First-principles data

Q: What does RPBE ΔSCF on r2SCAN+rVV10 geometries give for a surface Co atom (bonded to 9 Co, and to Cl and Hf of the adsorbate; 0.1 Å above the adsorbate-free surface's top heavy atom; one of 2 alike) beside intact adsorbed HfCp2Cl2 on bare Co(0001) (coverage 1.19 per nm²) (remark: its lab check passed, but had no case like this; about the mean of a spin-split line)?
A: The Co 2p3/2 core-level shift with respect to the substrate line is -0.20 eV.

Q: What does PBEsol ΔSCF on r2SCAN+rVV10 geometries give for a Co atom (bonded to N and 3 C) of intact adsorbed Co(CO)3(NO) on pristine iridium (111) substrate (surface coverage 0.98 nm⁻²) (remark: not checked against measurements; at best metastable, as a reacted form is lower; less sure for a transition metal in a compound)?
A: The EB(Co 2p3/2) + φ(adsorbate-free surface) − EB(Co 2p3/2 of gaseous Co(CO)3(NO), site bonded to N and 3 C) is -2.92 eV.

Task: estimate the r2SCAN ΔSCF on r2SCAN+rVV10 geometries result for a Co atom (in C6H5CoO; bonded to 6 C, and to 4 Cu of the surface) of the adsorbed product of the step CoCp(CO)2 → Co(C5H5)(CO)* + CO* on pristine copper (110) substrate (surface coverage 0.93 nm⁻²) (remark: not checked against measurements; the product may have lower forms; less sure for a transition metal in a compound).
Answer: core-level Co 2p3/2 binding-energy shift (relative to Co bonded to 7 C in gaseous CoCp(CO)2, after adding the adsorbate-free surface's work function) -3.60 eV, initial-state part of the Co 2p3/2 shift (relative to Co bonded to 7 C in gaseous CoCp(CO)2, after adding the adsorbate-free surface's work function) -0.34 eV and final-state (screening) part of the Co 2p3/2 shift (relative to Co bonded to 7 C in gaseous CoCp(CO)2, after adding the adsorbate-free surface's work function) -3.26 eV

Q: What does PBEsol ΔSCF on r2SCAN+rVV10 geometries give for a surface Co atom (bonded to 7 Si, and to I of the adsorbate; 0.5 Å below the adsorbate-free surface's top heavy atom; one of 3 alike) beside reacted SiI4 (split into I2Si (on Co and Si) and 2 × I (on Co and Si)) on bare CoSi2(111), ending in a Si-Co-Si trilayer (coverage 0.91 per nm²) (remark: its lab check passed, but had no case like this; other products may be lower)?
A: The Co 2p3/2 core-level shift with respect to the substrate line is -0.12 eV.